Computed values

Task: estimate the DD-PBE0 on HSE06 geometries result for a Zr-on-La substitution next to a Si-on-La substitution in hexagonal La2O3 in P-3m1 (charge +1, spin 1/2, about Cs symmetry, nucleus: La with 7 O at 2.40 to 2.66 Å, 4.01 Å from the atom with the most spin, mean of 2 alike) (remark: this charge is never the stable one).
Answer: Voronoi atomic spin population ρ 0.004 electrons

Task: estimate the HSE06 on r2SCAN geometries result for an In atom (bonded to 5 O at 2.08 to 2.20 Å) in amorphous phase of In-Ga-Zn-O with 1:4:1 cation stoichiometry (defect-free, quenched sample 6) (remark: such values missed their lab check, which had only other elements; a learned potential made the glass; the sign means little, as η is near 1).
Answer: quadrupole coupling constant C_Q of ¹¹⁵In -152 MHz

Task: estimate the PBEsol on HSE06 geometries result for an Al vacancy next to a Si-on-Al substitution in wurtzite AlN (charge 0, spin 1, about C1 symmetry).
Answer: net spin magnetization summed over all Al sites 0.05 electrons, net spin magnetization summed over all N sites 1.95 electrons and net spin magnetization summed over all Si sites 0.00 electrons

Task: estimate the rev-vdW-DF2 result for atomic Rh adsorbed on Si-terminated MnP-type RhSi(011) (axes b < a < c) precovered with 2.5 Cl per nm² (1.58 nm² cell) (remark: this method missed its lab check on clean surfaces).
Answer: E_f vs. bulk Rh 0.62 eV and adsorption energy penalty vs. the clean surface (positive = weaker binding) -0.09 eV